When an O atom (bonded to 1 In, 1 Ga and 2 Zn; 2.42 Å from the defect) at an O vacancy holding one H (charge -1; as H on metal; the missing O was bonded to 2 Ga and 1 Zn; nearest metals Ga at 1.8 Å, Zn at 2.0 Å, Ga at 2.8 Å, Zn at 3.1 Å and Zn at 3.6 Å) in low-density non-crystalline InGaZnO4 (mass density 5.24 g/cm³) is calculated with LAK on r²SCAN geometries (remark: such values missed their lab check; a learned potential made the glass; it may ionize in a larger cell; metals trap two of the electrons, and in HSE06 such forms are almost never as stable as charge +1; the sign means little, as η is near 1), the NQCC C_Q for ¹⁷O is -1.44 MHz.

We ran LAK on r²SCAN geometries on an O atom (bonded to 2 In and 2 Ga; 3.33 Å from the defect) at interstitial H (charge -1; as a hydroxyl; nearest metals Ga at 2.3 Å, Zn at 2.5 Å, Ga at 2.6 Å, In at 2.8 Å and In at 2.8 Å) in non-crystalline In–Ga–Zn oxide with [In]:[Ga]:[Zn] = 3:2:1 (remark: such values missed their lab check; a learned potential made the glass; metals trap two of the electrons, and in HSE06 such forms are almost never as stable as charge +1; includes a lasting rearrangement of the glass) and found that its NQCC C_Q for ¹⁷O is -2.38 MHz.

We ran r²SCAN with semicore states on an O atom (bonded to 4 Ga at 1.85 to 2.12 Å) in amorphous Ga2O3 (defect-free, quenched sample 2) (remark: such values missed their lab check; a learned potential made the glass) and found that its NQCC C_Q for ¹⁷O is -2.18 MHz.

When an O atom (bonded to 1 In, 2 Ga and 1 Zn at 1.83 to 2.43 Å) in non-crystalline In–Ga–Zn oxide with [In]:[Ga]:[Zn] = 1:3:2 (melt-quench model no. 4, without defects) is calculated with HSE06 on r²SCAN geometries (remark: such values missed their lab check; a learned potential made the glass), the NQCC C_Q for ¹⁷O is -3.15 MHz.

We ran HSE06 on r²SCAN geometries on an O atom (bonded to 3 Zn; 1.90 Å from the defect) at interstitial H (charge +1; as a hydroxyl; nearest metals Zn at 2.3 Å, Zn at 2.4 Å, Zn at 2.4 Å, Zn at 2.6 Å and Zn at 2.7 Å) in non-crystalline In–Ga–Zn oxide with [In]:[Ga]:[Zn] = 1:1:4 (remark: such values missed their lab check; a learned potential made the glass; includes a lasting rearrangement of the glass) and found that its NQCC C_Q for ¹⁷O is 3.29 MHz.

When an O atom (bonded to 2 In and 1 Zn; 4.00 Å from the defect) at interstitial H (charge +1; as a hydroxyl; nearest metals Ga at 2.4 Å, Zn at 2.8 Å, In at 2.8 Å, In at 3.4 Å and In at 3.5 Å) in non-crystalline In–Ga–Zn oxide with [In]:[Ga]:[Zn] = 2:3:1 is calculated with HSE06 on r²SCAN geometries (remark: such values missed their lab check; a learned potential made the glass), the NQCC C_Q for ¹⁷O is 4.40 MHz.

When an O atom (bonded to 1 In and 2 Ga; 3.80 Å from the defect) at an O vacancy holding one H (charge -1; as H on metal; the missing O was bonded to 3 In and 1 Ga; nearest metals In at 2.0 Å, Ga at 2.1 Å, In at 2.2 Å, In at 2.4 Å and Ga at 3.2 Å) in a-In-Ga-O (cation ratio In:Ga = 1:1) is calculated with LAK on r²SCAN geometries (remark: such values missed their lab check; a learned potential made the glass; it may ionize in a larger cell; metals trap two of the electrons, and in HSE06 such forms are almost never as stable as charge +1), the NQCC C_Q for ¹⁷O is 4.72 MHz.

When an O atom (bonded to 1 In and 3 Zn; 4.00 Å from the defect) at interstitial H (charge -1; as a hydroxyl; nearest metals In at 2.5 Å, In at 2.6 Å, Zn at 2.6 Å, Zn at 2.7 Å and In at 2.9 Å) in non-crystalline In–Ga–Zn oxide with [In]:[Ga]:[Zn] = 5:1:6 is calculated with LAK on r²SCAN geometries (remark: such values missed their lab check; a learned potential made the glass; it may ionize in a larger cell; metals trap two of the electrons, and in HSE06 such forms are almost never as stable as charge +1; includes a lasting rearrangement of the glass), the NQCC C_Q for ¹⁷O is -2.37 MHz.

We ran r2SCAN on an O atom (bonded to 3 In and 1 Zn; 3.57 Å from the defect) at interstitial H (charge -1; as H on metal; nearest metals In at 1.8 Å, Ga at 2.2 Å, Zn at 2.3 Å, In at 3.1 Å and In at 3.3 Å) in amorphous In-Ga-Zn oxide (In:Ga:Zn = 3:1:2) (remark: such values missed their lab check; a learned potential made the glass; usually not the lowest form at this charge) and found that its NQCC C_Q for ¹⁷O is 3.80 MHz and its asymmetry η_Q of the quadrupole coupling tensor is 0.69.

We ran HSE06 on r²SCAN geometries on an O atom (bonded to 2 In and 1 Zn; 2.89 Å from the defect) at an O vacancy (charge +2; the missing O was bonded to 3 In and 1 Zn; nearest metals In at 2.1 Å, Zn at 2.5 Å, In at 2.6 Å, In at 2.6 Å and In at 3.5 Å) in a-In-Zn-O (cation ratio In:Zn = 1:1) (remark: such values missed their lab check; a learned potential made the glass; includes a lasting rearrangement of the glass) and found that its NQCC C_Q for ¹⁷O is 6.03 MHz.

When an O atom (bonded to 4 In; 3.60 Å from the defect) at an O vacancy (charge +2; the missing O was bonded to 3 In; nearest metals In at 2.3 Å, In at 2.6 Å, In at 2.6 Å, Zn at 2.9 Å and In at 2.9 Å) in amorphous In-Ga-Zn oxide (In:Ga:Zn = 5:1:3) is calculated with LAK on r²SCAN geometries (remark: such values missed their lab check; a learned potential made the glass), the NQCC C_Q for ¹⁷O is 3.40 MHz.

We ran r2SCAN on an O atom (of a hydroxyl; neighbours Zn at 2.00 Å (which has 4 O), In at 2.13 Å (6 O), In at 2.22 Å (6 O); H at 1.026 Å; 1.03 Å from the defect) at interstitial H (charge +1; as a hydroxyl; nearest metals Zn at 2.2 Å, Zn at 2.6 Å, In at 2.6 Å, In at 2.7 Å and In at 2.8 Å) in non-crystalline In–Ga–Zn oxide with [In]:[Ga]:[Zn] = 4:2:3 (remark: such values missed their lab check; a learned potential made the glass) and found that its NQCC C_Q for ¹⁷O is -3.26 MHz and its asymmetry η_Q of the quadrupole coupling tensor is 0.41.

We ran HSE06 on r²SCAN geometries on an O atom (bonded to 2 In and 1 Zn; 2.72 Å from the defect) at interstitial H (charge -1; as H on metal; nearest metals Zn at 1.6 Å, In at 1.9 Å, In at 2.9 Å, Zn at 3.1 Å and In at 3.5 Å) in amorphous In-Zn oxide (In:Zn = 5:1) (remark: such values missed their lab check; a learned potential made the glass; usually not the lowest form at this charge) and found that its NQCC C_Q for ¹⁷O is 5.50 MHz.

When an O atom (bonded to 1 In and 3 Zn; 3.56 Å from the defect) at interstitial H (charge -1; as a hydroxyl; nearest metals Zn at 2.3 Å, In at 2.6 Å, In at 2.7 Å, In at 3.0 Å and In at 3.0 Å) in non-crystalline In–Ga–Zn oxide with [In]:[Ga]:[Zn] = 2:1:1 is calculated with HSE06 on r²SCAN geometries (remark: such values missed their lab check; a learned potential made the glass; it may ionize in a larger cell; metals trap two of the electrons, and in HSE06 such forms are almost never as stable as charge +1), the NQCC C_Q for ¹⁷O is 3.60 MHz.

When an O atom (bonded to 2 In and 1 Zn; 3.34 Å from the defect) at interstitial H (charge +1; as a hydroxyl; nearest metals In at 2.6 Å, Zn at 2.7 Å, In at 2.7 Å, In at 2.7 Å and In at 2.8 Å) in non-crystalline In–Ga–Zn oxide with [In]:[Ga]:[Zn] = 2:1:2 is calculated with HSE06 on r²SCAN geometries (remark: such values missed their lab check; a learned potential made the glass), the NQCC C_Q for ¹⁷O is 4.56 MHz.

We ran HSE06 on r²SCAN geometries on an O atom (bonded to 1 In, 1 Ga and 1 Zn; 2.58 Å from the defect) at an O vacancy holding one H (charge -1; as H on metal; the missing O was bonded to 1 Ga and 2 Zn; nearest metals Zn at 1.6 Å, Zn at 1.9 Å, Ga at 2.0 Å, Zn at 2.9 Å and Ga at 3.3 Å) in non-crystalline In–Ga–Zn oxide with [In]:[Ga]:[Zn] = 1:1:2 (remark: such values missed their lab check; a learned potential made the glass; it may ionize in a larger cell; metals trap two of the electrons, and in HSE06 such forms are almost never as stable as charge +1) and found that its NQCC C_Q for ¹⁷O is 5.33 MHz.